Q: What does r2SCAN give for CaCo2BP (I4mm) (remark: metallic, and in good metals electrons carry most of the heat)?
A: The Wiedemann–Franz estimate of κe at T = 300 K is 43 W/m-K, the bulk/shear modulus ratio is 1.31, the compressional wave velocity is 6.54 km/s, the transverse wave speed cT is 4.03 km/s, the average acoustic velocity is 4.44 km/s, the Debye temperature (ΘD) is 556 K and the κL,min is 1.4 W/m-K.

Q: What does r2SCAN give for AuCu3-type YPt3 (remark: metallic, and in good metals electrons carry most of the heat)?
A: The Wiedemann–Franz estimate of κe at T = 300 K is 51 W/m-K, the bulk/shear modulus ratio is 2.46, the compressional wave velocity is 4.20 km/s, the transverse wave speed cT is 2.16 km/s, the average acoustic velocity is 2.41 km/s, the Debye temperature (ΘD) is 279 K and the κL,min is 0.71 W/m-K.

Task: estimate the r2SCAN result for LaRu2GeP (I4mm) (remark: metallic, and in good metals electrons carry most of the heat).
Answer: Wiedemann–Franz estimate of κe at T = 300 K 26 W/m-K, bulk/shear modulus ratio 1.55, compressional wave velocity 5.34 km/s, transverse wave speed cT 3.14 km/s, average acoustic velocity 3.48 km/s, Debye temperature (ΘD) 396 K and κL,min 0.94 W/m-K

Q: What does r2SCAN give for Al5Ge (Cmmm) (remark: metallic, and in good metals electrons carry most of the heat)?
A: The Wiedemann–Franz estimate of κe at T = 300 K is 120 W/m-K, the bulk/shear modulus ratio is 3.75, the compressional wave velocity is 5.71 km/s, the transverse wave speed cT is 2.53 km/s, the average acoustic velocity is 2.86 km/s, the Debye temperature (ΘD) is 336 K and the κL,min is 0.93 W/m-K.

Task: estimate the r2SCAN result for ordered NbW0.5Mo0.5 (P4/mmm) (remark: metallic, and in good metals electrons carry most of the heat).
Answer: Wiedemann–Franz estimate of κe at T = 300 K 160 W/m-K, bulk/shear modulus ratio 2.96, compressional wave velocity 5.44 km/s, transverse wave speed cT 2.63 km/s, average acoustic velocity 2.95 km/s, Debye temperature (ΘD) 344 K and κL,min 0.91 W/m-K

Q: What does r2SCAN give for Zr6C3N2 (C2/m) (remark: metallic, and in good metals electrons carry most of the heat)?
A: The Wiedemann–Franz estimate of κe at T = 300 K is 32 W/m-K, the bulk/shear modulus ratio is 1.41, the compressional wave velocity is 7.72 km/s, the transverse wave speed cT is 4.66 km/s, the average acoustic velocity is 5.15 km/s, the Debye temperature (ΘD) is 638 K and the κL,min is 1.6 W/m-K.

Q: What does r2SCAN give for Ir2HfGa (I4/mmm) (remark: metallic, and in good metals electrons carry most of the heat)?
A: The Wiedemann–Franz estimate of κe at T = 300 K is 73 W/m-K, the bulk/shear modulus ratio is 2.40, the compressional wave velocity is 4.67 km/s, the transverse wave speed cT is 2.42 km/s, the average acoustic velocity is 2.71 km/s, the Debye temperature (ΘD) is 322 K and the κL,min is 0.85 W/m-K.

Task: estimate the r2SCAN result for LaYGe2 (Amm2) (remark: metallic, and in good metals electrons carry most of the heat).
Answer: Wiedemann–Franz estimate of κe at T = 300 K 12 W/m-K, bulk/shear modulus ratio 1.61, compressional wave velocity 4.70 km/s, transverse wave speed cT 2.74 km/s, average acoustic velocity 3.04 km/s, Debye temperature (ΘD) 310 K and κL,min 0.66 W/m-K

Task: estimate the r2SCAN result for Zr2PdH2 (I4/mmm) (remark: metallic, and in good metals electrons carry most of the heat).
Answer: PBEsol Wiedemann-Franz electronic thermal conductivity κel at 300 K 22 W/m-K, bulk/shear modulus ratio 4.79, compressional wave velocity 4.88 km/s, transverse wave speed cT 1.97 km/s, average acoustic velocity 2.23 km/s, Debye temperature (ΘD) 284 K and κL,min 0.89 W/m-K

Task: estimate the r2SCAN result for Ti2Ag (I4/mmm) (remark: metallic, and in good metals electrons carry most of the heat).
Answer: Wiedemann–Franz estimate of κe at T = 300 K 33 W/m-K, bulk/shear modulus ratio 2.46, compressional wave velocity 5.32 km/s, transverse wave speed cT 2.73 km/s, average acoustic velocity 3.06 km/s, Debye temperature (ΘD) 354 K and κL,min 0.91 W/m-K

Task: estimate the r2SCAN result for HfN (P6_3/mmc) (remark: metallic, and in good metals electrons carry most of the heat).
Answer: Wiedemann–Franz estimate of κe at T = 300 K 23 W/m-K, bulk/shear modulus ratio 1.44, compressional wave velocity 6.20 km/s, transverse wave speed cT 3.72 km/s, average acoustic velocity 4.12 km/s, Debye temperature (ΘD) 541 K and κL,min 1.5 W/m-K
When HfN (B1, Fm-3m) is measured, the Debye temperature is 421 K (calorimetric, computed per mole of metal atoms, not per mole of all atoms, low-temperature specific heat).

Task: estimate the r2SCAN result for Zr2NbAg (P4/mmm) (remark: metallic, and in good metals electrons carry most of the heat).
Answer: PBEsol Wiedemann-Franz electronic thermal conductivity κel at 300 K 19 W/m-K, bulk/shear modulus ratio 3.48, compressional wave velocity 4.46 km/s, transverse wave speed cT 2.03 km/s, average acoustic velocity 2.29 km/s, Debye temperature (ΘD) 250 K and κL,min 0.64 W/m-K